DFT results

crystal  system  method  remark  result
Ir(111) (clean surface)  C atom (bonded to 3 H and N; one of 2 alike) of intact adsorbed SiMe3(NMe2), adsorbed at an areal density of 0.98/nm²  r2SCAN+rVV10  -  shortest bond length C-H 1.09 Å; longest bond length C-H 1.10 Å; bond length C-N 1.49 Å; height above the adsorbate-free surface's top heavy atom 2.9 Å
dried amorphous SiO2, with strained, exposed Si and 1.4 free OH per nm²  C atom (in C6H10; bonded to 2 H and 2 C; one of 2 alike) of reacted 3-hexyne (inserted into a surface Si-O bond), coverage 0.69 per nm²  r2SCAN+rVV10  one small patch, and a learned potential made the glass; the surface is metastable, as it has a lower form; other products may be lower  shortest bond length C-H 1.08 Å; longest bond length C-H 1.09 Å; shortest bond length C-C 1.50 Å; longest bond length C-C 1.53 Å; height above the adsorbate-free surface's top heavy atom 0.5 Å
Mo(110) (clean surface)  C atom (bonded to 3 H and C) of intact adsorbed acetylacetone (enol), adsorbed at an areal density of 0.89/nm²  r2SCAN+rVV10  -  shortest bond length C-H 1.09 Å; longest bond length C-H 1.13 Å; bond length C-C 1.50 Å; height above the adsorbate-free surface's top heavy atom 2.7 Å
bare Ru(0001)  C atom (in C6H18N3Ti; bonded to 3 H and N; C-N 1.46 Å; one of 5 alike) of the adsorbed product of the step Ti(NMe2)4 → Ti(NMe2)3* + NMe2*, coverage 0.99 per nm²  r2SCAN+rVV10  the product may have lower forms  shortest bond length C-H 1.09 Å; longest bond length C-H 1.10 Å; height above the adsorbate-free surface's top heavy atom 2.8 Å
amorphous HfO$_2$ surface at a coverage of 6.7 OH per nm²  C atom (in C3H7Cl2Si; bonded to 2 H, C and Si) of reacted Si(nPr)Cl3 (split into C3H7Cl2Si (on O) and Cl (on Hf)), adsorbed at an areal density of 0.84/nm²  r2SCAN+rVV10  one small patch, and a learned potential made the glass; other products may be lower  shortest bond length C-H 1.09 Å; longest bond length C-H 1.10 Å; bond length C-C 1.53 Å; bond length C-Si 1.84 Å; height above the adsorbate-free surface's top heavy atom 3.0 Å
Cu(111) (clean surface)  C atom (bonded to 3 H and O) of intact adsorbed SiMe3(OMe), adsorbed at an areal density of 1.14/nm²  r2SCAN+rVV10  -  shortest bond length C-H 1.09 Å; longest bond length C-H 1.10 Å; bond length C-O 1.43 Å; height above the adsorbate-free surface's top heavy atom 2.9 Å
β-Si$_3$N$_4$(0001) surface with 6.0 NH$_2$ and 6.0 NH groups per nm²  C atom (bonded to 3 H and C; one of 3 alike) of intact adsorbed AlEt3, adsorbed at an areal density of 0.67/nm²  r2SCAN+rVV10  -  shortest bond length C-H 1.09 Å; longest bond length C-H 1.10 Å; bond length C-C 1.54 Å; height above the adsorbate-free surface's top heavy atom 2.8 Å
RuAl(110) (clean surface)  C atom (bonded to 2 H, N and C; C-N 1.46 Å, C-C 1.52 Å) of intact adsorbed SiH3(NEt2), adsorbed at an areal density of 1.00/nm²  r2SCAN+rVV10  at best metastable, as a reacted form is lower  shortest bond length C-H 1.09 Å; longest bond length C-H 1.11 Å; height above the adsorbate-free surface's top heavy atom 3.5 Å